Relaxed structures from a DFT study of Sn on La's site in La2O3 (P-3m1)

They can include metastable forms and reference structures, such as a clean host or a free molecule. Learned potentials proposed many of the starting structures, and made any amorphous part.

A periodic cell (La47O72Sn, charge -3), relaxed in HSE06:
120
Lattice="0 13.6321 0 11.8057 -6.816 0 0 -6.816 -12.254" pbc="T T T"
O 4.286 -6.99 -12.155
O 7.932 -6.833 -12.164
O 5.832 -3.411 -12.25
O 1.998 -2.958 -12.153
O 0.026 0.067 -12.243
O 3.937 0.098 -12.22
O 9.7 -10.113 -12.094
O 1.999 3.216 -12.146
La 2.02 5.739 -10.85
La 0.01 -4.459 -10.813
La 3.919 -4.496 -10.808
La 9.849 -1.15 -10.757
La 9.792 -7.962 -10.7
La 5.905 -7.919 -10.705
La 7.891 -4.576 -10.719
La 1.983 -1.099 -10.676
La 5.915 -1.131 -10.745
La 0.06 2.259 -10.7
La 3.899 2.26 -10.689
La 7.877 2.301 -10.729
O 1.952 -5.615 -10.153
O 5.896 -5.618 -10.053
O 7.898 -2.299 -10.119
O 5.902 1.132 -10.06
O 9.878 1.142 -10.143
O 3.907 4.544 -10.078
O 0.048 4.561 -10.148
O 7.845 -9.105 -9.998
O 11.792 -9.061 -10.045
O 9.86 -5.662 -10.035
O 3.962 -2.239 -10.04
O 1.977 1.164 -9.974
O 5.988 -1.171 -8.362
O 1.97 5.789 -8.445
O 11.797 -11.334 -8.345
O 9.786 -7.963 -8.291
O 3.918 -4.511 -8.343
O 7.874 -4.546 -8.274
O 9.86 -1.135 -8.339
O 7.906 2.256 -8.291
O 5.893 -7.911 -8.243
O 1.961 -1.098 -8.178
O 0.027 2.284 -8.221
O 3.934 2.284 -8.202
La 5.867 -5.639 -7.65
La 7.918 -2.274 -7.664
La 9.866 1.135 -7.682
La 0.08 4.577 -7.67
La 3.871 4.598 -7.664
La 1.969 8.01 -7.704
La 11.782 -9.061 -7.608
La 9.858 -5.69 -7.602
La 3.968 -2.218 -7.621
La 5.914 1.093 -7.644
La 7.842 4.531 -7.617
La 1.985 1.163 -7.481
O 4.257 -0.133 -6.274
O 1.982 3.8 -6.314
O 7.93 -0.052 -6.154
O 0.004 6.836 -6.158
O 3.883 6.908 -6.176
O 11.542 -6.942 -6.144
O 7.849 -6.82 -6.081
O 1.931 -3.414 -6.106
O 5.892 -3.404 -6.129
O 9.823 -3.418 -6.088
O 5.939 3.394 -6.099
O 9.832 3.373 -6.126
O 2.033 1.206 -4.952
La 1.962 5.734 -4.657
La 9.815 -7.949 -4.607
La 3.901 -4.498 -4.617
La 7.836 -4.543 -4.622
La 5.924 -1.154 -4.644
La 9.855 -1.17 -4.611
La 7.883 2.248 -4.617
La 4.046 2.338 -4.649
La 11.793 2.256 -4.627
La 5.904 5.703 -4.624
La 11.761 -4.595 -4.444
La 1.883 -1.107 -4.448
O 7.911 -2.296 -3.96
O 3.927 -2.22 -3.963
O 5.938 1.098 -4.009
O 9.831 1.111 -3.957
O 0.034 4.545 -3.958
O 7.807 4.5 -3.968
O 11.759 4.489 -3.955
O 3.922 4.606 -4.038
O 1.962 8.016 -3.963
O 5.868 7.959 -3.97
O 9.751 -5.68 -3.942
O 4.065 2.363 -2.336
O 7.822 -4.55 -2.169
O 5.968 -1.15 -2.213
O 9.845 -1.119 -2.162
O 7.836 2.228 -2.161
O 11.772 2.246 -2.183
O 9.685 5.597 -2.196
O 5.858 5.683 -2.177
O 1.986 5.759 -2.235
O 3.954 9.105 -2.192
O 11.517 -4.323 -2.015
O 2.003 -1.451 -2.014
Sn 1.271 0.749 -1.618
La 3.859 4.506 -1.556
La 9.745 -5.771 -1.541
La 4.04 -2.278 -1.482
La 7.904 -2.29 -1.509
La 5.803 1.112 -1.546
La 9.82 1.135 -1.499
La 7.773 4.485 -1.524
La 11.681 4.51 -1.545
La 0.06 4.661 -1.482
La 5.867 7.943 -1.504
La 1.975 8.008 -1.505
O 11.593 6.684 -0.111
O 5.948 -3.419 -0.002
O 9.806 3.37 -0.026
O 7.824 6.8 -0.005

A periodic cell (La47O72Sn, charge -1), relaxed in HSE06:
120
Lattice="0 13.6321 0 11.8057 -6.816 0 0 -6.816 -12.254" pbc="T T T"
O 0.019 -0.028 -12.252
O 3.916 -0.028 -12.252
O 9.86 -10.206 -12.243
O 1.968 -3.411 -12.223
O 5.881 -3.39 -12.243
O 1.968 3.439 -12.234
La 5.896 -7.967 -10.743
La 9.854 -7.964 -10.73
La 0.013 -4.528 -10.724
La 3.922 -4.528 -10.724
La 7.863 -4.542 -10.746
La 9.845 -1.151 -10.743
La 1.968 -1.142 -10.704
La 5.887 -1.148 -10.73
La 0.01 2.271 -10.727
La 3.925 2.271 -10.727
La 7.878 2.274 -10.746
La 1.968 5.665 -10.73
O 7.868 -9.085 -10.104
O 1.968 -5.686 -10.091
O 5.891 -5.691 -10.12
O 9.836 -5.68 -10.12
O 7.873 -2.269 -10.104
O 11.796 -2.281 -10.073
O 1.968 1.123 -10.064
O 5.905 1.136 -10.12
O 9.85 1.125 -10.12
O 3.945 4.535 -10.073
O 0.013 -2.27 -10.045
O 3.923 -2.27 -10.045
O 11.785 -11.344 -8.312
O 5.906 -7.954 -8.309
O 9.843 -7.98 -8.317
O 3.956 -4.528 -8.312
O 7.829 -4.527 -8.333
O 5.898 -1.164 -8.317
O 9.835 -1.138 -8.309
O 0.024 2.273 -8.315
O 3.911 2.273 -8.315
O 7.913 2.289 -8.333
O 1.968 5.627 -8.288
O 1.968 -1.138 -8.243
La 5.898 -5.681 -7.653
La 7.864 -2.275 -7.651
La 9.843 1.135 -7.653
La 7.877 4.541 -7.651
La 11.804 -9.091 -7.581
La 9.829 -5.68 -7.648
La 3.938 -2.275 -7.581
La 11.799 -2.286 -7.64
La 1.968 1.134 -7.588
La 5.912 1.136 -7.648
La 3.942 4.531 -7.64
La 1.968 7.942 -7.639
O 11.464 -6.626 -6.161
O 1.968 -3.803 -6.158
O 4.277 0.19 -6.161
O 7.847 -6.793 -6.132
O 5.887 -3.397 -6.136
O 9.799 -3.404 -6.14
O 7.894 0.023 -6.132
O 11.793 -0.025 -6.122
O 1.968 3.35 -6.12
O 5.942 3.412 -6.14
O 9.854 3.419 -6.136
O 3.948 6.791 -6.122
La 9.86 -7.912 -4.61
La 3.889 -4.554 -4.605
La 11.788 -4.595 -4.604
La 7.848 -4.527 -4.595
La 5.881 -1.096 -4.61
La 9.839 -1.132 -4.613
La 3.953 2.221 -4.604
La 7.893 2.289 -4.595
La 1.968 5.64 -4.601
La 5.902 5.684 -4.613
La 0.046 9.078 -4.605
Sn 1.968 -1.149 -4.443
O 3.917 -2.268 -3.961
O 7.862 -2.255 -3.953
O 11.795 -2.297 -3.963
O 3.946 4.519 -3.963
O 7.879 4.561 -3.953
O 0.018 11.364 -3.961
O 9.791 -5.653 -3.884
O 1.968 1.093 -3.949
O 9.849 1.14 -3.944
O 5.95 1.163 -3.884
O 1.968 7.885 -3.891
O 5.892 7.956 -3.944
O 1.968 -1.155 -2.274
O 5.892 -1.127 -2.162
O 9.844 -1.134 -2.17
O 1.968 5.635 -2.168
O 5.898 5.682 -2.17
O 9.849 5.689 -2.161
O 7.849 -4.523 -2.14
O 0.003 2.252 -2.147
O 3.932 2.252 -2.147
O 7.892 2.293 -2.14
O 0.016 9.079 -2.148
O 3.92 9.079 -2.148
La 9.822 -5.675 -1.496
La 3.938 -2.278 -1.521
La 11.8 -2.289 -1.518
La 7.862 -2.248 -1.518
La 1.968 1.109 -1.512
La 5.919 1.141 -1.496
La 9.847 1.137 -1.511
La 3.941 4.527 -1.518
La 11.803 4.538 -1.52
La 7.879 4.568 -1.518
La 1.968 7.91 -1.497
La 5.894 7.953 -1.511
O 5.886 -3.386 -0.004
O 3.881 -0.056 -0.023
O 7.865 -0.001 -0.027
O 9.855 3.43 -0.004
O 7.876 6.815 -0.027
O 0.054 13.576 -0.023

A periodic cell (La47O72Sn, net moment 1 μB), relaxed in HSE06:
120
Lattice="0 13.6321 0 11.8057 -6.816 0 0 -6.816 -12.254" pbc="T T T"
O 5.915 -10.21 -12.234
O 9.851 -10.219 -12.243
O 0.053 -6.773 -12.217
O 7.817 -6.774 -12.217
O 11.801 -6.826 -12.246
O 9.825 -3.403 -12.243
O 3.935 -0.095 -12.203
O 7.875 -0.01 -12.246
O 1.956 3.422 -12.234
La 5.856 -7.96 -10.751
La 0.019 -4.499 -10.757
La 7.851 -4.499 -10.757
La 1.944 -1.182 -10.751
La 5.927 -1.182 -10.751
La 2.015 5.672 -10.751
La 9.821 -7.934 -10.721
La 9.855 -1.118 -10.721
La 3.935 2.241 -10.729
La 0 2.278 -10.734
La 7.871 2.278 -10.734
Sn 3.935 -4.554 -10.411
O 7.858 -9.079 -10.078
O 9.827 -5.661 -10.082
O 2.14 -5.584 -10.137
O 5.73 -5.584 -10.137
O 3.935 -2.485 -10.131
O 1.96 1.113 -10.093
O 5.911 1.113 -10.093
O 9.849 1.155 -10.082
O 0.013 4.553 -10.078
O 11.769 -9.065 -10.028
O 7.908 -2.248 -10.027
O 3.935 4.494 -10.036
O 5.894 -7.922 -8.312
O 9.822 -7.933 -8.274
O 0.038 -4.556 -8.323
O 3.935 -4.555 -8.309
O 7.833 -4.556 -8.323
O 2.003 -1.164 -8.313
O 5.868 -1.164 -8.313
O 9.854 -1.117 -8.274
O 3.935 2.24 -8.298
O 0.005 2.276 -8.293
O 7.866 2.276 -8.293
O 1.977 5.71 -8.312
La 9.821 -5.655 -7.653
La 1.966 1.115 -7.655
La 5.904 1.115 -7.655
La 9.856 1.161 -7.653
La 11.8 -9.087 -7.635
La 5.914 -5.686 -7.586
La 3.935 -2.278 -7.578
La 7.876 -2.271 -7.635
La 3.935 4.52 -7.636
La 0.015 4.553 -7.648
La 7.856 4.553 -7.648
La 1.957 7.946 -7.586
O 9.799 -3.414 -6.16
O 9.877 3.402 -6.16
O 7.834 -6.781 -6.146
O 2 -3.446 -6.143
O 5.87 -3.446 -6.143
O 0.037 -0.007 -6.123
O 3.935 -0.031 -6.125
O 7.833 -0.007 -6.122
O 1.992 3.418 -6.138
O 5.879 3.418 -6.138
O 3.935 6.839 -6.105
O 0.036 6.851 -6.146
La 9.854 -7.953 -4.612
La 3.935 -4.556 -4.569
La 7.872 -4.549 -4.605
La 1.97 -1.116 -4.587
La 5.9 -1.116 -4.587
La 9.822 -1.137 -4.611
La 0.015 2.261 -4.609
La 3.935 2.279 -4.583
La 7.856 2.261 -4.609
La 11.804 2.267 -4.605
La 1.978 5.674 -4.589
La 5.893 5.674 -4.589
O 9.838 -5.682 -3.977
O 3.935 -2.278 -3.959
O 7.865 -2.281 -3.967
O 11.794 -2.271 -3.994
O 9.838 1.134 -3.977
O 7.882 4.545 -3.994
O 0.006 11.351 -3.966
O 1.984 1.149 -3.934
O 5.887 1.149 -3.934
O 3.935 4.531 -3.927
O 1.958 7.951 -3.941
O 5.912 7.951 -3.941
O 7.878 -4.546 -2.162
O 1.942 -1.116 -2.181
O 5.928 -1.116 -2.181
O 9.795 -1.115 -2.18
O 0 2.244 -2.2
O 7.87 2.244 -2.199
O 11.798 2.27 -2.162
O 1.987 5.688 -2.183
O 5.884 5.688 -2.183
O 9.881 5.701 -2.18
O 3.935 2.273 -2.111
O 3.935 9.037 -2.133
La 9.85 -5.676 -1.522
La 3.935 -2.266 -1.509
La 7.86 -2.272 -1.517
La 11.8 -2.276 -1.522
La 1.971 1.145 -1.458
La 5.899 1.145 -1.457
La 9.826 1.14 -1.522
La 3.935 4.538 -1.457
La 7.876 4.54 -1.522
La 1.952 7.936 -1.509
La 5.918 7.936 -1.509
La 0.011 11.36 -1.517
O 3.935 -0.334 -0.052
O 1.671 3.567 -0.06
O 6.2 3.568 -0.06

A periodic cell (La47O72Sn, charge +1), relaxed in HSE06:
120
Lattice="0 13.6321 0 11.8057 -6.816 0 0 -6.816 -12.254" pbc="T T T"
O 7.928 -6.863 -12.174
O 9.84 -3.456 -12.213
O 7.814 -0.047 -12.174
O 0.047 0.09 -12.212
O 3.889 0.09 -12.212
O 5.901 3.36 -12.214
La 9.887 -7.949 -10.776
La 7.863 -4.647 -10.753
La 5.855 -1.133 -10.776
La 7.878 2.17 -10.753
La 6.021 -8.034 -10.729
La 0.04 -4.543 -10.712
La 3.896 -4.543 -10.712
La 11.753 -4.494 -10.732
La 9.721 -1.218 -10.729
La 1.968 -0.946 -10.695
La 3.988 2.322 -10.732
La 1.968 5.779 -10.736
O 7.935 -9.181 -10.158
O 7.806 -2.365 -10.158
O 5.857 -5.752 -10.14
O 9.853 -5.693 -10.077
O 0.088 -2.244 -10.129
O 3.848 -2.244 -10.129
O 11.787 -2.203 -10.142
O 5.889 1.123 -10.077
O 9.884 1.064 -10.14
O 1.968 1.279 -10.097
O 3.954 4.613 -10.142
O 1.968 -5.615 -9.937
O 9.813 -7.997 -8.4
O 5.929 -1.181 -8.4
O 5.979 -7.993 -8.326
O 7.833 -4.604 -8.321
O 9.763 -1.177 -8.326
O 7.909 2.212 -8.321
O 1.968 5.754 -8.338
O 11.765 -11.341 -8.233
O 3.977 -4.525 -8.233
O 11.784 -4.508 -8.234
O 1.968 -1.004 -8.239
O 3.957 2.308 -8.234
La 11.793 -9.041 -7.654
La 5.893 -5.731 -7.653
La 7.831 -2.341 -7.651
La 3.949 -2.225 -7.654
La 9.848 1.085 -7.653
La 7.91 4.475 -7.652
La 0.027 4.615 -7.664
La 3.909 4.615 -7.664
La 9.819 -5.746 -7.64
La 5.923 1.07 -7.64
La 1.968 1.249 -7.594
La 1.968 8.004 -7.6
O 11.47 -6.973 -6.186
O 4.272 -0.157 -6.187
O 1.968 3.746 -6.237
O 7.906 -6.857 -6.078
O 5.949 -3.363 -6.068
O 1.968 -3.333 -6.118
O 7.835 -0.041 -6.078
O 11.756 -0.05 -6.135
O 9.792 3.453 -6.067
O 3.985 6.766 -6.135
O 9.766 -3.424 -6.047
O 5.976 3.392 -6.047
O 1.968 1.147 -5.053
La 11.781 -4.548 -4.704
La 1.968 -1.128 -4.695
La 3.961 2.269 -4.704
La 9.829 -7.95 -4.595
La 3.952 -4.521 -4.596
La 7.885 -4.534 -4.57
La 9.824 -1.152 -4.583
La 5.912 -1.134 -4.595
La 7.857 2.282 -4.57
La 11.79 2.295 -4.596
La 1.968 5.66 -4.619
La 5.918 5.664 -4.583
O 1.968 7.957 -3.984
O 9.875 -5.65 -3.884
O 3.891 -2.252 -3.91
O 7.871 -2.274 -3.856
O 11.797 -2.323 -3.926
O 9.841 1.135 -3.931
O 5.867 1.167 -3.884
O 3.945 4.493 -3.926
O 7.871 4.542 -3.856
O 5.901 7.952 -3.931
O 0.045 11.38 -3.91
O 1.968 -0.7 -2.299
O 0.371 2.065 -2.319
O 3.565 2.065 -2.319
O 0.009 9.13 -2.176
O 3.927 9.13 -2.176
O 7.909 -4.571 -2.103
O 9.884 -1.159 -2.12
O 7.833 2.245 -2.102
O 1.968 5.652 -2.112
O 5.858 5.657 -2.12
O 5.87 -1.118 -2.03
O 9.871 5.698 -2.03
La 0.034 4.439 -1.559
La 3.902 4.439 -1.559
La 9.954 -5.646 -1.537
La 7.881 -2.279 -1.487
La 3.854 -2.215 -1.547
La 9.855 1.142 -1.51
La 5.788 1.17 -1.537
La 7.861 4.537 -1.486
La 1.968 7.961 -1.527
La 5.887 7.959 -1.51
La 0.083 11.417 -1.547
Sn 1.968 1.151 -1.291
O 1.968 10.427 -0.17
O 10.05 -3.506 -0.131
O 0.392 0.257 -0.106
O 3.544 0.257 -0.106
O 1.968 2.984 -0.135
O 5.691 3.31 -0.132

A periodic cell (La47O72Sn, net moment 1 μB), relaxed in HSE06:
120
Lattice="0 13.6321 0 11.8057 -6.816 0 0 -6.816 -12.254" pbc="T T T"
O 4.104 -6.921 -12.197
O 7.839 -6.806 -12.242
O 1.968 -3.139 -12.211
O 11.637 -0.106 -12.197
O 7.903 0.01 -12.242
La 9.842 -7.959 -10.764
La 5.9 -1.143 -10.764
La 1.968 5.729 -10.769
La 5.894 -7.956 -10.743
La 7.866 -4.595 -10.741
La 0.003 -4.528 -10.74
La 3.934 -4.528 -10.739
La 11.796 -4.524 -10.721
La 1.968 -1.111 -10.722
La 9.848 -1.14 -10.742
La 7.876 2.221 -10.741
La 3.946 2.292 -10.721
O 7.885 -9.143 -10.163
O 7.857 -2.327 -10.162
O 11.796 -9.074 -10.061
O 5.896 -5.668 -10.063
O 9.852 -5.687 -10.11
O 1.968 -5.627 -10.086
O 3.946 -2.257 -10.061
O 5.89 1.129 -10.11
O 9.846 1.148 -10.063
O 1.968 1.201 -10.114
O 0.027 4.534 -10.067
O 3.909 4.534 -10.067
O 9.771 -7.978 -8.382
O 5.971 -1.162 -8.382
O 1.968 5.766 -8.364
O 11.796 -11.358 -8.278
O 5.924 -7.954 -8.295
O 7.867 -4.562 -8.308
O 3.946 -4.541 -8.277
O 9.819 -1.138 -8.295
O 7.875 2.254 -8.308
O 1.968 -1.081 -8.22
O 0.008 2.262 -8.241
O 3.929 2.262 -8.241
La 7.882 -2.303 -7.669
La 7.86 4.513 -7.669
La 0.042 4.583 -7.654
La 3.894 4.583 -7.654
La 11.761 -9.058 -7.648
La 5.901 -5.686 -7.638
La 9.831 -5.732 -7.645
La 3.981 -2.242 -7.648
La 5.912 1.084 -7.645
La 9.841 1.13 -7.638
La 1.968 1.168 -7.591
La 1.968 7.992 -7.649
O 11.512 -6.961 -6.208
O 4.23 -0.144 -6.208
O 1.968 3.711 -6.235
O 7.9 -6.819 -6.089
O 1.968 -3.368 -6.091
O 5.922 -3.381 -6.111
O 9.838 -3.435 -6.078
O 7.843 -0.003 -6.089
O 11.801 -0.022 -6.108
O 5.904 3.381 -6.078
O 9.82 3.436 -6.111
O 3.941 6.794 -6.108
O 1.968 1.136 -4.916
La 11.778 -4.534 -4.692
La 1.968 -1.165 -4.696
La 3.964 2.282 -4.692
La 9.824 -7.953 -4.615
La 7.892 -4.55 -4.583
La 3.936 -4.524 -4.596
La 5.918 -1.136 -4.615
La 9.85 -1.146 -4.585
La 7.85 2.266 -4.583
La 1.968 5.688 -4.629
La 5.892 5.67 -4.585
La 0 9.108 -4.596
O 1.968 7.984 -3.968
O 9.883 -5.649 -3.895
O 7.9 -2.288 -3.923
O 11.802 -2.325 -3.918
O 3.893 -2.248 -3.918
O 9.838 1.138 -3.942
O 5.859 1.167 -3.895
O 3.94 4.491 -3.918
O 7.842 4.527 -3.923
O 5.904 7.954 -3.942
O 0.044 11.384 -3.917
O 5.928 -1.147 -2.174
O 1.968 -0.742 -2.233
O 0.346 2.076 -2.227
O 3.591 2.075 -2.227
O 1.968 5.714 -2.213
O 9.814 5.669 -2.175
O 0.004 9.108 -2.173
O 3.932 9.107 -2.173
O 7.89 -4.558 -2.13
O 9.858 -1.143 -2.137
O 7.852 2.259 -2.13
O 5.884 5.673 -2.137
La 9.891 -5.706 -1.502
La 7.877 -2.277 -1.518
La 3.937 -2.232 -1.507
La 5.851 1.11 -1.502
La 9.852 1.145 -1.514
La 0.059 4.527 -1.507
La 3.877 4.527 -1.507
La 7.865 4.539 -1.518
La 1.968 7.961 -1.528
La 5.89 7.96 -1.514
La -0.001 11.4 -1.507
Sn 1.969 1.128 -1.423
O 10.006 -3.494 -0.082
O 5.736 3.322 -0.082
O 1.968 10.394 -0.11
O 9.908 3.414 -0.029
O 0.026 6.799 -0.024
O 3.911 6.798 -0.024
O 5.834 10.23 -0.029

A periodic cell (La47O72Sn, charge +1), relaxed in HSE06:
120
Lattice="0 13.6321 0 11.8057 -6.816 0 0 -6.816 -12.254" pbc="T T T"
O 5.91 -10.181 -12.216
O 9.884 -10.236 -12.227
O 0.055 -6.765 -12.196
O 7.815 -6.765 -12.196
O 9.793 -3.42 -12.227
O 3.936 -0.089 -12.184
O 0.029 -0.025 -12.219
O 7.842 -0.026 -12.219
O 1.961 3.451 -12.216
La 5.859 -7.976 -10.775
La 0.002 -4.494 -10.781
La 7.869 -4.494 -10.781
La 1.926 -1.166 -10.778
La 5.945 -1.166 -10.778
La 2.012 5.656 -10.775
La 9.826 -7.934 -10.718
La 9.85 -1.118 -10.718
La 3.935 2.245 -10.732
La 0.001 2.275 -10.731
La 7.87 2.275 -10.731
O 2.242 -5.526 -10.256
O 5.629 -5.526 -10.256
O 3.935 -2.603 -10.289
Sn 3.936 -4.553 -10.202
O 7.859 -9.081 -10.082
O 9.831 -5.661 -10.081
O 1.959 1.116 -10.091
O 5.912 1.116 -10.091
O 9.845 1.155 -10.081
O 0.012 4.551 -10.082
O 11.778 -9.069 -10.039
O 7.899 -2.253 -10.039
O 3.935 4.506 -10.048
O 0.069 -4.58 -8.354
O 7.802 -4.58 -8.354
O 5.9 -7.881 -8.345
O 9.826 -7.937 -8.274
O 2.041 -1.18 -8.349
O 5.83 -1.18 -8.349
O 9.851 -1.121 -8.274
O 3.935 2.247 -8.301
O 0.005 2.276 -8.286
O 7.866 2.276 -8.286
O 1.971 5.751 -8.345
O 3.935 -4.543 -8.19
La 9.815 -5.655 -7.662
La 1.971 1.111 -7.664
La 5.9 1.111 -7.664
La 9.862 1.161 -7.662
La 0.021 4.557 -7.659
La 7.85 4.557 -7.659
La 0.008 -2.279 -7.642
La 7.863 -2.279 -7.642
La 3.935 4.534 -7.644
La 5.95 -5.705 -7.502
La 3.935 -2.225 -7.482
La 1.921 7.927 -7.502
O 7.807 -6.767 -6.166
O 9.768 -3.423 -6.165
O 3.935 -0.061 -6.16
O 2.005 3.448 -6.151
O 5.866 3.448 -6.151
O 9.909 3.393 -6.165
O 0.064 6.865 -6.167
O 1.958 -3.419 -6.127
O 5.913 -3.419 -6.127
O 0.056 -0.032 -6.127
O 7.815 -0.032 -6.127
O 3.935 6.806 -6.094
La 9.856 -7.96 -4.609
La 7.882 -4.535 -4.589
La 1.947 -1.115 -4.571
La 5.923 -1.115 -4.571
La 9.821 -1.144 -4.609
La 0.013 2.257 -4.616
La 3.935 2.289 -4.581
La 7.858 2.257 -4.616
La 11.795 2.281 -4.589
La 1.986 5.662 -4.574
La 5.885 5.662 -4.574
La 3.935 -4.552 -4.543
O 9.839 -5.691 -3.983
O 3.935 -2.272 -3.971
O 11.792 -2.276 -4.001
O 9.837 1.125 -3.983
O 7.884 4.54 -4.001
O 7.88 -2.278 -3.937
O 1.988 1.157 -3.945
O 5.883 1.157 -3.945
O 3.935 4.521 -3.903
O 11.797 4.538 -3.937
O 1.961 7.956 -3.947
O 5.91 7.956 -3.947
O 11.796 -4.577 -2.213
O 1.933 -1.119 -2.175
O 5.938 -1.119 -2.175
O 9.805 -1.117 -2.166
O 7.881 2.239 -2.213
O 1.985 5.695 -2.176
O 5.886 5.695 -2.176
O 9.871 5.699 -2.166
O 7.881 -4.547 -2.143
O 3.935 2.272 -2.089
O 11.796 2.269 -2.143
O 3.935 9.047 -2.127
La 9.854 -5.679 -1.526
La 7.867 -2.27 -1.506
La 3.935 -2.248 -1.513
La 9.822 1.137 -1.525
La 1.97 1.152 -1.458
La 5.901 1.151 -1.458
La 0.003 4.528 -1.529
La 7.868 4.528 -1.529
La 1.952 7.936 -1.509
La 5.919 7.936 -1.509
La 0.004 11.362 -1.506
La 3.935 4.532 -1.442
O 3.936 -0.283 -0.081
O 1.706 3.529 -0.098
O 6.165 3.529 -0.098

A periodic cell (La47O72Sn, charge -1), relaxed in HSE06:
120
Lattice="0 13.6321 0 11.8057 -6.816 0 0 -6.816 -12.254" pbc="T T T"
O 3.935 -0.054 -12.246
O 1.956 3.386 -12.249
O 5.915 3.386 -12.248
La 5.857 -7.959 -10.731
La 9.816 -7.931 -10.721
La 0.023 -4.5 -10.736
La 7.848 -4.5 -10.736
La 1.95 -1.183 -10.73
La 5.921 -1.183 -10.729
La 9.861 -1.115 -10.721
La 3.935 2.235 -10.727
La 0.001 2.28 -10.739
La 7.87 2.28 -10.739
La 2.014 5.673 -10.731
Sn 3.936 -4.554 -10.569
O 7.86 -9.081 -10.071
O 1.986 -5.673 -10.087
O 5.885 -5.673 -10.087
O 9.83 -5.659 -10.079
O 3.936 -2.312 -10.074
O 1.957 1.115 -10.088
O 5.914 1.115 -10.088
O 9.847 1.157 -10.079
O 0.011 4.551 -10.071
O 11.759 -9.057 -10.01
O 7.918 -2.241 -10.01
O 3.935 4.48 -10.017
O 3.935 -4.559 -8.399
O 5.888 -7.958 -8.274
O 9.816 -7.927 -8.266
O 0.011 -4.531 -8.287
O 7.86 -4.531 -8.288
O 1.971 -1.152 -8.273
O 5.9 -1.152 -8.273
O 9.86 -1.111 -8.266
O 3.935 2.23 -8.294
O 0.005 2.277 -8.296
O 7.865 2.277 -8.296
O 1.983 5.674 -8.274
La 11.79 -9.079 -7.622
La 5.906 -5.682 -7.646
La 9.829 -5.653 -7.644
La 3.936 -2.295 -7.638
La 7.887 -2.263 -7.622
La 1.962 1.122 -7.644
La 5.909 1.122 -7.644
La 9.847 1.163 -7.644
La 0.009 4.548 -7.637
La 3.935 4.506 -7.623
La 7.862 4.548 -7.637
La 1.965 7.95 -7.646
O 9.833 -3.406 -6.153
O 9.844 3.411 -6.153
O 7.854 -6.791 -6.13
O 2.021 -3.461 -6.148
O 5.85 -3.461 -6.149
O 0.022 0.021 -6.115
O 3.935 0 -6.096
O 7.849 0.021 -6.115
O 1.986 3.384 -6.124
O 5.884 3.384 -6.124
O 0.017 6.841 -6.13
O 3.936 6.851 -6.106
La 9.845 -7.947 -4.617
La 3.935 -4.556 -4.602
La 7.864 -4.555 -4.615
La 1.981 -1.117 -4.596
La 5.89 -1.117 -4.596
La 9.831 -1.131 -4.617
La 0.016 2.263 -4.603
La 3.935 2.269 -4.577
La 7.855 2.263 -4.602
La 1.978 5.682 -4.598
La 5.893 5.682 -4.598
La 0.007 9.077 -4.615
O 9.835 -5.674 -3.976
O 3.935 -2.274 -3.963
O 7.859 -2.279 -3.992
O 11.803 -2.268 -3.992
O 9.841 1.142 -3.976
O 7.873 4.548 -3.992
O 0.012 11.353 -3.992
O 1.981 1.142 -3.917
O 5.89 1.142 -3.917
O 3.935 4.534 -3.936
O 1.958 7.947 -3.945
O 5.913 7.947 -3.945
O 7.874 -4.542 -2.181
O 1.947 -1.117 -2.184
O 5.924 -1.117 -2.184
O 9.796 -1.115 -2.205
O 0.005 2.247 -2.189
O 7.865 2.247 -2.189
O 11.803 2.274 -2.181
O 1.992 5.684 -2.187
O 5.879 5.684 -2.187
O 9.88 5.701 -2.205
O 3.935 9.039 -2.16
O 3.935 2.273 -2.115
La 9.845 -5.68 -1.522
La 3.935 -2.279 -1.511
La 7.866 -2.269 -1.525
La 11.797 -2.268 -1.52
La 1.965 1.137 -1.454
La 5.905 1.137 -1.454
La 9.832 1.137 -1.522
La 3.935 4.545 -1.46
La 7.879 4.548 -1.52
La 1.961 7.942 -1.512
La 5.91 7.942 -1.512
La 0.005 11.363 -1.525
O 9.815 -3.382 -0.004
O 3.936 -0.392 -0.029
O 0.017 0.015 -0.008
O 7.854 0.015 -0.008
O 11.767 0.008 -0.012
O 9.862 3.434 -0.004
O 1.626 3.602 -0.034
O 6.245 3.602 -0.033
O 7.91 6.824 -0.012
